Simulation summary

crystal & space group & case & theory & result \\
\hline
Ga₂SiTe & P3̄m1 & - & r2SCAN+rVV10 & density 4.69 g/cm³; energy above competing phases 134 meV/atom; cohesive energy 3.42 eV/atom; states at Fermi level 0.11 per eV per atom \\
Zr₄Ru₇Ge₆ & Im3̄m & - & r2SCAN & net magnetic moment 0.0 μB/atom \\
orthorhombic beryllium silicon nitride & - & ion: Li, by: interstitial, directions: 1 & a search for hops corrected in HSE06 (with a learned potential, which alone relaxed some or all structures) & migration barrier for interstitial Li along the easiest path, by HSE06 1.265 eV \\
KZnAs & P4/nmm & - & G0W0 with spin-orbit coupling & computed band gap 0.9 eV \\
CsBSe₃ & P2₁/c & - & DD-RSH-CAM with spin-orbit coupling & computed excess of the least direct gap over the band gap by DD-RSH-CAM 0.10 eV \\
Cd₂Zn₂Te₃Se & C2 & (210)-oriented surface & r2SCAN & surface energy 0.3 J/m2 \\
TlCuHf₂Se₅ & Cmcm & (010)-oriented surface & r2SCAN+rVV10 & surface energy 0.3 J/m2 \\
In2Se2S & I41md & - & r2SCAN+rVV10 & density 4.23 g/cm³; energy above competing phases 86 meV/atom; cohesive energy 3.38 eV/atom \\